Calculated properties

According to Boltzmann equation in PET-OMat, on a structure that the potential relaxed and DFT didn't, Y6Pt2C in P2_1/c, no. 14 (temperature: 300) (remark: without scattering by electrons; metallic, and in good metals electrons carry most of the heat; the lattice part leaves out scattering by electrons, so may be too high) has a mean lattice thermal conductivity at 300 K by the Boltzmann equation in a learned potential of 0.985 W/(m K), a lattice thermal conductivity in its best direction at 300 K by the Boltzmann equation in a learned potential of 1.11 W/(m K), a lattice thermal conductivity in its worst direction at 300 K by the Boltzmann equation in a learned potential of 0.90 W/(m K), a ratio of the best direction's lattice thermal conductivity to the worst's at 300 K by the Boltzmann equation in a learned potential of 1.23, a mean lattice thermal conductivity with one isotope of each element at 300 K by the Boltzmann equation in a learned potential of 0.99 W/(m K) and a lattice thermal conductivity along a at 300 K by the Boltzmann equation in a learned potential of 1.10 W/(m K). At the Boltzmann equation in PET-MAD, on a structure that the potential relaxed and DFT didn't level, InSiS3 in R-3, no. 148 (temperature: 300) shows a mean lattice thermal conductivity at 300 K by the Boltzmann equation in a learned potential of 4.35 W/(m K), a mean lattice thermal conductivity with one isotope of each element at 300 K by the Boltzmann equation in a learned potential of 4.38 W/(m K), a mean width of the phonons, as a share of their frequency, at 300 K by the Boltzmann equation in a learned potential of 1.94 %, a share of the lattice thermal conductivity that is tunnelling between modes at 300 K by the Boltzmann equation in a learned potential of 3.55 %, a share of the heat-carrying phonons' scattering that is by four-phonon collisions at 300 K by the Boltzmann equation in a learned potential of 4.5 % and a free path beyond which half of the heat is carried at 300 K by the Boltzmann equation in a learned potential of 65.9 nm. At the Boltzmann equation in PET-MAD, on a structure that the potential relaxed and DFT didn't level, GaPSe2S2 in P2_1/c, no. 14 (temperature: 300) shows a mean lattice thermal conductivity at 300 K by the Boltzmann equation in a learned potential of 1.52 W/(m K), a lattice thermal conductivity in its best direction at 300 K by the Boltzmann equation in a learned potential of 3.10 W/(m K), a lattice thermal conductivity in its worst direction at 300 K by the Boltzmann equation in a learned potential of 0.39 W/(m K), a ratio of the best direction's lattice thermal conductivity to the worst's at 300 K by the Boltzmann equation in a learned potential of 8.00, a mean lattice thermal conductivity with one isotope of each element at 300 K by the Boltzmann equation in a learned potential of 1.54 W/(m K) and a mean width of the phonons, as a share of their frequency, at 300 K by the Boltzmann equation in a learned potential of 1.67 %. According to Boltzmann equation in PET-OMat, on a structure that the potential relaxed and DFT didn't, NiAs2O6 in P-31m, no. 162 (temperature: 300) has a mean lattice thermal conductivity at 300 K by the Boltzmann equation in a learned potential of 16.00 W/(m K), a lattice thermal conductivity in its best direction at 300 K by the Boltzmann equation in a learned potential of 18.67 W/(m K), a lattice thermal conductivity in its worst direction at 300 K by the Boltzmann equation in a learned potential of 10.67 W/(m K), a ratio of the best direction's lattice thermal conductivity to the worst's at 300 K by the Boltzmann equation in a learned potential of 1.75, a mean lattice thermal conductivity with one isotope of each element at 300 K by the Boltzmann equation in a learned potential of 16.14 W/(m K) and a mean width of the phonons, as a share of their frequency, at 300 K by the Boltzmann equation in a learned potential of 1.03 %. At the Boltzmann equation in PET-OMat, on a structure that the potential relaxed and DFT didn't level, CaMgSi2O6 in C2/c (temperature: 300) shows a mean lattice thermal conductivity at 300 K by the Boltzmann equation in a learned potential of 6.02 W/(m K), a lattice thermal conductivity in its best direction at 300 K by the Boltzmann equation in a learned potential of 8.78 W/(m K), a lattice thermal conductivity in its worst direction at 300 K by the Boltzmann equation in a learned potential of 4.56 W/(m K), a ratio of the best direction's lattice thermal conductivity to the worst's at 300 K by the Boltzmann equation in a learned potential of 1.93, a mean lattice thermal conductivity with one isotope of each element at 300 K by the Boltzmann equation in a learned potential of 6.07 W/(m K) and a mean width of the phonons, as a share of their frequency, at 300 K by the Boltzmann equation in a learned potential of 1.61 %. Experiment gives CaMgSi2O6 (C2/c) a thermal conductivity of 5.02 W/(m K) (diopside, polycrystal, 298 K). At the Boltzmann equation in PET-OMat, on a structure that the potential relaxed and DFT didn't level, Mn2Cr3O12 in P2_1/c, no. 14 (temperature: 300) (remark: without scattering by spins) shows a mean lattice thermal conductivity at 300 K by the Boltzmann equation in a learned potential of 0.94 W/(m K), a lattice thermal conductivity in its best direction at 300 K by the Boltzmann equation in a learned potential of 1.07 W/(m K), a lattice thermal conductivity in its worst direction at 300 K by the Boltzmann equation in a learned potential of 0.83 W/(m K), a ratio of the best direction's lattice thermal conductivity to the worst's at 300 K by the Boltzmann equation in a learned potential of 1.30, a mean lattice thermal conductivity with one isotope of each element at 300 K by the Boltzmann equation in a learned potential of 0.94 W/(m K) and a lattice thermal conductivity along a at 300 K by the Boltzmann equation in a learned potential of 0.87 W/(m K). According to Boltzmann equation in PET-OMat, on a structure that the potential relaxed and DFT didn't, PdIr2F9 in P-1, no. 2 (temperature: 300) (remark: without scattering by electrons or spins) has a mean lattice thermal conductivity at 300 K by the Boltzmann equation in a learned potential of 6.10 W/(m K), a lattice thermal conductivity in its best direction at 300 K by the Boltzmann equation in a learned potential of 7.40 W/(m K), a lattice thermal conductivity in its worst direction at 300 K by the Boltzmann equation in a learned potential of 5.14 W/(m K), a ratio of the best direction's lattice thermal conductivity to the worst's at 300 K by the Boltzmann equation in a learned potential of 1.44, a mean lattice thermal conductivity with one isotope of each element at 300 K by the Boltzmann equation in a learned potential of 6.11 W/(m K) and a lattice thermal conductivity along a at 300 K by the Boltzmann equation in a learned potential of 5.63 W/(m K). At the Boltzmann equation in PET-MAD, on a structure that the potential relaxed and DFT didn't level, BaTaO3 in Pm-3m, no. 221 (temperature: 300) shows a mean lattice thermal conductivity at 300 K by the Boltzmann equation in a learned potential of 18.41 W/(m K), a lattice thermal conductivity in its best direction at 300 K by the Boltzmann equation in a learned potential of 18.41 W/(m K), a lattice thermal conductivity in its worst direction at 300 K by the Boltzmann equation in a learned potential of 18.41 W/(m K), a ratio of the best direction's lattice thermal conductivity to the worst's at 300 K by the Boltzmann equation in a learned potential of 1.00, a mean lattice thermal conductivity with one isotope of each element at 300 K by the Boltzmann equation in a learned potential of 18.52 W/(m K) and a mean width of the phonons, as a share of their frequency, at 300 K by the Boltzmann equation in a learned potential of 0.83 %.